When the rhenium boride ReB2 [No. 166] (-1.6% (10-10) biaxial strain) is calculated with PET-OMAD-S (machine-learned potential) (remark: without LO-TO splitting), the maximum zone-center phonon frequency (no LO-TO splitting) is 955 cm^-1.
We ran HISS+SOC on MgCu2SiS3Se [No. 8] and found that its transverse acoustic velocity vT in polycrystalline form is 2.875 km/s and its θD from the mean sound velocity is 355.8 K.
We ran AK13 on ordered Cs0.5Rb0.5MgCl3 [No. 225] and found that its direction-averaged optical dielectric constant is 2.449, its directionally averaged long-wavelength refractive index is 1.565 and its birefringence (ne − no) is 0.000.
When intermetallic Ti2ZnGa3 [No. 166] (same cell size and shape as Zr2ZnGa3) is calculated with DFT-HSE06, the calculated band gap is 0.00 eV.
We ran r2SCAN+rVV10 on SnWS2Se2 [P-6m2] (remark: without LO-TO splitting) and found that its maximum zone-center phonon frequency (no LO-TO splitting) is 376 cm^-1.
When ordered Hf0.5Zr0.5O2 [No. 14] is calculated with DFT-r2SCAN, the min. optical phonon freq. at Γ (imag. as negative) is 93.42 cm^-1, the average lattice thermal conductivity at 300 K is 15.32 W/mK and the directionally averaged lattice thermal conductivity at 300 K without isotope scattering is 15.45 W/mK.
When Cu2ZnSnS2Se2 [C2] is calculated with DFT-HSE06, the calculated band gap is 0.98 eV.
We ran PET-OMat-S (machine-learned potential) on the copper zinc tin sulfide Cu2ZnSnS4 [No. 112] and found that its average lattice thermal conductivity at 300 K is 7.159 W/mK, its κL (⊥ c, 300 K) is 6.955 W/mK, its c-axis κ_lat at 300 K is 7.565 W/mK and its directionally averaged lattice thermal conductivity at 300 K without isotope scattering is 7.235 W/mK. Measurements on Cu2ZnSnS4 (I-4) find a thermal conductivity of 4.72 W/(m K) (300 K).
When the strontium aluminum vanadium oxide Sr2AlVO6 [No. 225] is calculated with DFT-PBEsol (remark: doubtful), the average lattice thermal conductivity at 300 K is 8.143 W/mK and the directionally averaged lattice thermal conductivity at 300 K without isotope scattering is 8.157 W/mK.
We ran r2SCAN+D3(BJ)-ATM on SrAgSCl [No. 129] (+1.2% [001] uniaxial strain) and found that its static εr is 25.7.
We ran DFT-PBEsol on ordered AuGaTe1.5Se0.5 [No. 5] and found that its mean atomic volume is 28.1 A^3/atom.
We ran DFT-HSE06 on NbMo2 [Cmcm] (at 6 GPa) and found that its calculated band gap is 0.00 eV.
When L11 PtCu [No. 166] is calculated with DFT-PBEsol, the density of electronic states g(E) within roughly 0.2 eV on either side of the Fermi level is 0.426 states/eV per atom, the average electron speed at the Fermi level is 7.407 10⁵ m/s, the direction-averaged Drude plasma frequency is 7.002 eV, the intraband plasma frequency ωp (E ∥ ab) is 7.829 eV, the intraband plasma energy for polarisation parallel to the c axis is 4.952 eV and the direction-averaged ρλ is 8.257 10⁻¹⁶ Ω m².
We ran DFT (LDA) on the magnesium titanium fluoride MgTiF6 [No. 225] and found that its min. optical phonon freq. at Γ (imag. as negative) is 26.88 cm^-1.
We ran sX-LDA on InSbTeSSe [No. 6] and found that its calculated band gap is 0.63 eV.
We ran DFT-HSE06 on Sn2Pb3S3Se2 [No. 166] and found that its calculated band gap is 0.35 eV.
We ran PET-OMat-S (machine-learned potential) on Mg3Cd3S4Se2 [No. 99] and found that its elastic constant C44 is 35.76 GPa, its Poisson's ratio (Hill) is 0.263, its longitudinal sound speed in the polycrystalline material is 4.935 km/s, its transverse acoustic velocity vT in polycrystalline form is 2.800 km/s and its θD from the mean sound velocity is 339.0 K.
We ran MS0 on BaSr2Ga3Sn3H3 [R3] and found that its electron effective mass is 0.03 m_0.
When V5Mo2 [I4/mmm] (at 2.5 GPa) is calculated with DFT-r2SCAN, the a-axis length is 3.025 Å, the c-axis length is 20.95 Å, the volumetric mass density is 7.733 g/cm^3, the average nearest-neighbor distance is 2.603 Å, the minimum distance from Mo to its nearest neighbors is 2.616 Å and the maximum distance from Mo to its first-shell neighbors is 2.634 Å.
When ordered K0.25Na1.75Se [No. 215] is calculated with DFT-HSE06, the calculated band gap is 3.01 eV.
When intermetallic TiNbAu [No. 129] (external pressure of 4 GPa) is calculated with DFT-PBEsol, the density of electronic states g(E) within roughly 0.2 eV on either side of the Fermi level is 0.894 states/eV per atom.
We ran GAM on intermetallic Hg7Sn [No. 225] and found that its bulk modulus B0 is 9 GPa.
When ordered ScSb0.5As0.5 [No. 123] is calculated with PET-OMAD-S (machine-learned potential), the bulk modulus B0 is 76 GPa.
When the barium palladium oxide BaPdO3 [No. 186] is calculated with SevenNet-0 (machine-learned potential), the Voigt–Reuss–Hill shear modulus is 22.76 GPa, the E_Hill is 59.42 GPa, the elastic constant C11 is 101.3 GPa, the elastic constant C12 is 41.13 GPa, the elastic constant C13 is 23.22 GPa and the elastic constant C33 is 84.88 GPa.
When Li2YAlSeS3 [No. 6] is calculated with evGW0@r2SCAN, the calculated band gap is 2.74 eV.
When intermetallic NiAgCu3Al2 [No. 8] is calculated with MACE-MPA-0 (machine-learned potential) (remark: doubtful: the cell and its end members may not have kept one structure), the energy of mixing ΔE_mix (reference states: Ag2Cu3Al2 and Ni2Cu3Al2, both in space group C2/m) is 19.52 meV per atom.
We ran DFT-r2SCAN on Sr9P5N [No. 8] and found that its frequency of the highest optical mode at Γ in the computed cell is 329.2 cm^-1.
We ran DFT (LDA) on hexagonal Pd2Si and found that its density of electronic states g(E) within roughly 0.2 eV on either side of the Fermi level is 0.204 states/eV per atom.
When intermetallic ZrPd3Au2 [No. 65] (+1% (001) biaxial strain) is calculated with EAM (force field), the strain energy is 0.438 meV per atom and the ⟨σ∥⟩ (tension positive) is 0.390 GPa.
We ran DFT-r2SCAN on the yttrium silver platinum phosphide Y2Ag3Pt3P2 [No. 42] and found that its volumetric mass density is 10.32 g/cm^3, its average nearest-neighbor distance is 2.533 Å, its a-axis length is 7.769 Å, its b is 8.296 Å, its c-axis length is 11.46 Å and its average nearest-neighbor distance for platinum atoms is 2.391 Å.
We ran vdW-DF-C09 on the zirconium germanide Zr3Ge [No. 221] (same cell size and shape as Ti3Ge) and found that its density of electronic states g(E) within roughly 0.2 eV on either side of the Fermi level is 1.004 states/eV per atom and its average electron speed at the Fermi level is 4.308 10⁵ m/s.
When ordered Mg0.2Hg0.8Se0.4Te0.6 [No. 119] is calculated with r2SCAN+rVV10, the E_f is -0.34 eV atom⁻¹.